Computed values

According to r²SCAN+rVV10//rev-vdW-DF2, CH₃C* on Al-terminated γ-TiAl(110) (periodic surface cell of 1.37 square nanometres) (remark: not checked against measurements; the slab's lower magnetic state isn't used) has a mean reaction energy per adsorbate for forming the adlayer from CH₄(g) and H₂(g), at 0.7 nm⁻² of 1.62 eV, a mean reaction energy per adsorbate for forming the adlayer from CH₄(g) and H₂(g), at 2.9 nm⁻² of 1.62 eV, a mean reaction energy per adsorbate for forming the adlayer from CH₄(g) and H₂(g), at 4.4 nm⁻² of 1.80 eV, a mean reaction energy per adsorbate for forming the adlayer from CH₄(g) and H₂(g), at 5.8 nm⁻² of 1.97 eV and a mean reaction energy per adsorbate for forming the adlayer from CH₄(g) and H₂(g), at 7.3 nm⁻² of 2.09 eV.
According to RPBE//rev-vdW-DF2, atomic Ti overlayer on Si-terminated TiSi₂(111), Strukturbericht type C54 (periodic surface cell of 1.36 square nanometres) (remark: not checked against measurements; the surface itself rearranges; at best metastable in rev-vdW-DF2; the program warned about an electronic state; may be far too high, as forms that rebuild the surface were set aside) has an average formation energy per adsorbate at a coverage of 7.3 nm⁻², relative to bulk Ti of -0.13 eV and an average formation energy per adsorbate at a coverage of 22.0 nm⁻², relative to bulk Ti of 0.25 eV.
At the r²SCAN+rVV10//rev-vdW-DF2 level, Br adlayer on the Mo(321) surface (periodic surface cell of 1.11 square nanometres) shows a ΔEf per adsorbate at 8.1 nm^-2 vs. Br₂(g), mean of -2.87 eV, a ΔEf per adsorbate at 9.0 nm^-2 vs. Br₂(g), mean of -2.69 eV and a ΔEf per adsorbate at 10.8 nm^-2 vs. Br₂(g), mean of -2.42 eV.
According to rev-vdW-DF2, oxygen adatom layer on the silicon-terminated (112) surface of the tetragonal polymorph of WSi₂ (periodic surface cell of 1.24 square nanometres) (remark: not checked against measurements) has a ΔEf per adsorbate at 0.8 nm^-2 vs. O₂(g), mean of -3.38 eV.
According to RPBE//rev-vdW-DF2, Al adlayer on the Ni(111) surface (periodic surface cell of 0.85 square nanometres) (remark: not checked against measurements; lies above a mixture of thinner and denser layers in rev-vdW-DF2) has an average formation energy per adsorbate at a coverage of 4.7 nm⁻², relative to bulk Al of -0.53 eV and an average formation energy per adsorbate at a coverage of 7.1 nm⁻², relative to bulk Al of -0.62 eV.
According to rev-vdW-DF2, an adsorption layer of CH₃C on the (10-11) facet of epsilon-phase TaN with nitrogen termination (periodic surface cell of 1.12 square nanometres) (remark: not checked against measurements; the surface itself rearranges; at best metastable in rev-vdW-DF2; lies above a mixture of thinner and denser layers in rev-vdW-DF2) has a mean reaction energy per adsorbate for forming the adlayer from CH₄(g) and H₂(g), at 8.9 nm⁻² of 2.21 eV.
According to rev-vdW-DF2, adsorbed layer of Si atoms on Al-terminated theta-CuAl₂(001) (periodic surface cell of 1.46 square nanometres) (remark: not checked against measurements) has a mean reaction energy per adsorbate for forming the adlayer from SiH₄(g) and H₂(g), at 0.7 nm⁻² of -0.45 eV, a mean reaction energy per adsorbate for forming the adlayer from SiH₄(g) and H₂(g), at 2.7 nm⁻² of -0.36 eV, a mean reaction energy per adsorbate for forming the adlayer from SiH₄(g) and H₂(g), at 5.5 nm⁻² of -0.20 eV, a mean reaction energy per adsorbate for forming the adlayer from SiH₄(g) and H₂(g), at 8.2 nm⁻² of -0.07 eV, a mean reaction energy per adsorbate for forming the adlayer from SiH₄(g) and H₂(g), at 13.7 nm⁻² of 0.02 eV and a mean reaction energy per adsorbate for forming the adlayer from SiH₄(g) and H₂(g), at 19.2 nm⁻² of 0.15 eV.
According to r²SCAN+rVV10//rev-vdW-DF2, O adlayer on the Ir(211) surface (periodic surface cell of 1.09 square nanometres) has a ΔEf per adsorbate at 0.9 nm^-2 vs. O₂(g), mean of -2.71 eV, a ΔEf per adsorbate at 3.7 nm^-2 vs. O₂(g), mean of -2.42 eV, a ΔEf per adsorbate at 5.5 nm^-2 vs. O₂(g), mean of -2.12 eV, a ΔEf per adsorbate at 7.3 nm^-2 vs. O₂(g), mean of -1.95 eV, a ΔEf per adsorbate at 9.1 nm^-2 vs. O₂(g), mean of -1.80 eV and a ΔEf per adsorbate at 11.0 nm^-2 vs. O₂(g), mean of -1.75 eV.
According to optB88-vdW//rev-vdW-DF2, CN-covered Al-terminated Al₃Ta(110) (periodic surface cell of 1.4 square nanometres) (remark: not checked against measurements; the surface itself rearranges; at best metastable in rev-vdW-DF2; may be far too high, as forms that rebuild the surface were set aside) has a Ē_f per adsorbate (θ = 9.3 nm⁻², zero of energy: CH₄(g), NH₃(g), H₂(g)) of 2.16 eV.
At the rev-vdW-DF2 level, a cyclopentadienyl overlayer on NbSi₂(10-12) (Si-terminated) (periodic surface cell of 2.05 square nanometres) (remark: not checked against measurements; lies above a mixture of thinner and denser layers in rev-vdW-DF2) shows a mean reaction energy per adsorbate for forming the adlayer from CH₄(g) and H₂(g), at 4.9 nm⁻² of 5.91 eV.
At the RPBE//rev-vdW-DF2 level, the (110) facet of NiAl, Al/Ni-terminated, with adsorbed OH (periodic surface cell of 0.94 square nanometres) (remark: not checked against measurements) shows a mean reaction energy per adsorbate for forming the adlayer from H₂O(g) and H₂(g), at 1.1 nm⁻² of -0.25 eV.
At the RPBE//rev-vdW-DF2 level, an adlayer of NH on Al-terminated RuAl(100) (1.07 nm² cell) (remark: not checked against measurements) shows a mean reaction energy per adsorbate for forming the adlayer from NH₃(g) and H₂(g), at 0.9 nm⁻² of 0.18 eV, a mean reaction energy per adsorbate for forming the adlayer from NH₃(g) and H₂(g), at 3.7 nm⁻² of 0.04 eV, a mean reaction energy per adsorbate for forming the adlayer from NH₃(g) and H₂(g), at 5.6 nm⁻² of 0.02 eV, a mean reaction energy per adsorbate for forming the adlayer from NH₃(g) and H₂(g), at 7.4 nm⁻² of 0.08 eV, a mean reaction energy per adsorbate for forming the adlayer from NH₃(g) and H₂(g), at 9.3 nm⁻² of 0.11 eV and a mean reaction energy per adsorbate for forming the adlayer from NH₃(g) and H₂(g), at 11.2 nm⁻² of 0.11 eV.
At the rev-vdW-DF2 level, the Mo/Si-terminated tetragonal MoSi₂(110) surface with an adsorbed CN layer (periodic surface cell of 1.25 square nanometres) (remark: not checked against measurements; the surface itself rearranges) shows a Ē_f per adsorbate (θ = 11.2 nm⁻², zero of energy: CH₄(g), NH₃(g), H₂(g)) of 3.05 eV, a Ē_f per adsorbate (θ = 12.0 nm⁻², zero of energy: CH₄(g), NH₃(g), H₂(g)) of 3.18 eV and a Ē_f per adsorbate (θ = 12.8 nm⁻², zero of energy: CH₄(g), NH₃(g), H₂(g)) of 3.27 eV.
According to rev-vdW-DF2, F adatoms on the Si-terminated (011) surface of PtSi (axes b < a < c) (periodic surface cell of 1.58 square nanometres) (remark: not checked against measurements; the surface itself rearranges; may be far too high, as forms that rebuild the surface were set aside) has a ΔEf per adsorbate at 6.3 nm^-2 vs. F₂(g), mean of -4.32 eV and a ΔEf per adsorbate at 10.1 nm^-2 vs. F₂(g), mean of -3.87 eV.
At the r²SCAN+rVV10//rev-vdW-DF2 level, P adatom layer on RhAl(110) terminated by both Al and Rh atoms (periodic surface cell of 1.01 square nanometres) (remark: not checked against measurements) shows a mean reaction energy per adsorbate for forming the adlayer from PH₃(g) and H₂(g), at 1.0 nm⁻² of -0.96 eV, a mean reaction energy per adsorbate for forming the adlayer from PH₃(g) and H₂(g), at 4.0 nm⁻² of -0.97 eV, a mean reaction energy per adsorbate for forming the adlayer from PH₃(g) and H₂(g), at 5.9 nm⁻² of -0.87 eV, a mean reaction energy per adsorbate for forming the adlayer from PH₃(g) and H₂(g), at 7.9 nm⁻² of -0.86 eV, a mean reaction energy per adsorbate for forming the adlayer from PH₃(g) and H₂(g), at 9.9 nm⁻² of -0.76 eV and a mean reaction energy per adsorbate for forming the adlayer from PH₃(g) and H₂(g), at 11.9 nm⁻² of -0.72 eV.
At the RPBE//rev-vdW-DF2 level, an adlayer of CH2CHCH2 on Al/Co-terminated CoAl(110) (0.91 nm² cell) (remark: not checked against measurements) shows a mean reaction energy per adsorbate for forming the adlayer from CH₄(g) and H₂(g), at 1.1 nm⁻² of 3.09 eV, a mean reaction energy per adsorbate for forming the adlayer from CH₄(g) and H₂(g), at 2.2 nm⁻² of 3.15 eV, a mean reaction energy per adsorbate for forming the adlayer from CH₄(g) and H₂(g), at 3.3 nm⁻² of 3.28 eV, a mean reaction energy per adsorbate for forming the adlayer from CH₄(g) and H₂(g), at 4.4 nm⁻² of 3.36 eV and a mean reaction energy per adsorbate for forming the adlayer from CH₄(g) and H₂(g), at 6.6 nm⁻² of 4.28 eV.
According to r²SCAN+rVV10//rev-vdW-DF2, an adlayer of CHC on Si/Ti-terminated Ti5Si3(0001) (1.44 nm² cell) (remark: not checked against measurements; run without spin, with rev-vdW-DF2's change with spin added; the program warned about an electronic state) has a mean reaction energy per adsorbate for forming the adlayer from CH₄(g) and H₂(g), at 0.7 nm⁻² of 1.06 eV, a mean reaction energy per adsorbate for forming the adlayer from CH₄(g) and H₂(g), at 2.8 nm⁻² of 1.70 eV, a mean reaction energy per adsorbate for forming the adlayer from CH₄(g) and H₂(g), at 3.5 nm⁻² of 2.03 eV, a mean reaction energy per adsorbate for forming the adlayer from CH₄(g) and H₂(g), at 5.6 nm⁻² of 2.63 eV and a mean reaction energy per adsorbate for forming the adlayer from CH₄(g) and H₂(g), at 6.9 nm⁻² of 2.95 eV.
According to r²SCAN+rVV10//rev-vdW-DF2, an adlayer of SiH3 on Sc/Si-terminated ScSi(010) (axes c < a < b) (1.16 nm² cell) (remark: not checked against measurements) has a mean reaction energy per adsorbate for forming the adlayer from SiH₄(g) and H₂(g), at 0.9 nm⁻² of -1.01 eV, a mean reaction energy per adsorbate for forming the adlayer from SiH₄(g) and H₂(g), at 1.7 nm⁻² of -0.94 eV, a mean reaction energy per adsorbate for forming the adlayer from SiH₄(g) and H₂(g), at 2.6 nm⁻² of -0.89 eV, a mean reaction energy per adsorbate for forming the adlayer from SiH₄(g) and H₂(g), at 3.4 nm⁻² of -0.86 eV, a mean reaction energy per adsorbate for forming the adlayer from SiH₄(g) and H₂(g), at 4.3 nm⁻² of -0.83 eV and a mean reaction energy per adsorbate for forming the adlayer from SiH₄(g) and H₂(g), at 5.2 nm⁻² of -0.77 eV.
At the optB88-vdW//rev-vdW-DF2 level, NH-covered Pt(111) (periodic surface cell of 1.29 square nanometres) (remark: the surface itself rearranges; at best metastable in rev-vdW-DF2) shows a mean reaction energy per adsorbate for forming the adlayer from NH₃(g) and H₂(g), at 14.0 nm⁻² of 1.85 eV.
At the optB88-vdW//rev-vdW-DF2 level, TaSi₂(10-12)-Si surface carrying an atomic Cl adlayer (periodic surface cell of 1.53 square nanometres) (remark: not checked against measurements; the surface itself rearranges; at best metastable in rev-vdW-DF2) shows a ΔEf per adsorbate at 9.2 nm^-2 vs. Cl₂(g), mean of -1.96 eV.
At the r²SCAN+rVV10//rev-vdW-DF2 level, an adlayer of HfCp on Hf/N-terminated HfN(100) (periodic surface cell of 1.03 square nanometres) (remark: not checked against measurements) shows an average formation energy per adsorbate at a coverage of 1.0 nm⁻², relative to bulk Hf and gas-phase CH₄ and H₂ of 5.63 eV.
At the r²SCAN+rVV10//rev-vdW-DF2 level, an adlayer of Cp on Al/Sc-terminated Al3Sc(111) (2.03 nm² cell) (remark: not checked against measurements) shows a mean reaction energy per adsorbate for forming the adlayer from CH₄(g) and H₂(g), at 0.5 nm⁻² of 5.09 eV, a mean reaction energy per adsorbate for forming the adlayer from CH₄(g) and H₂(g), at 1.0 nm⁻² of 5.14 eV, a mean reaction energy per adsorbate for forming the adlayer from CH₄(g) and H₂(g), at 1.5 nm⁻² of 5.19 eV, a mean reaction energy per adsorbate for forming the adlayer from CH₄(g) and H₂(g), at 2.0 nm⁻² of 5.25 eV and a mean reaction energy per adsorbate for forming the adlayer from CH₄(g) and H₂(g), at 2.5 nm⁻² of 5.32 eV.
At the optB88-vdW//rev-vdW-DF2 level, C adlayer on the Rh(211) surface (periodic surface cell of 1.07 square nanometres) shows a mean reaction energy per adsorbate for forming the adlayer from CH₄(g) and H₂(g), at 0.9 nm⁻² of 1.07 eV and a mean reaction energy per adsorbate for forming the adlayer from CH₄(g) and H₂(g), at 3.7 nm⁻² of 1.29 eV.
At the optB88-vdW//rev-vdW-DF2 level, an adlayer of CoCp on Co/Si-terminated CoSi2(110) (periodic surface cell of 1.21 square nanometres) (remark: not checked against measurements) shows an average formation energy per adsorbate at a coverage of 0.8 nm⁻², relative to bulk Co and gas-phase CH₄ and H₂ of 4.36 eV, an average formation energy per adsorbate at a coverage of 1.6 nm⁻², relative to bulk Co and gas-phase CH₄ and H₂ of 4.21 eV, an average formation energy per adsorbate at a coverage of 2.5 nm⁻², relative to bulk Co and gas-phase CH₄ and H₂ of 4.48 eV and an average formation energy per adsorbate at a coverage of 3.3 nm⁻², relative to bulk Co and gas-phase CH₄ and H₂ of 4.68 eV.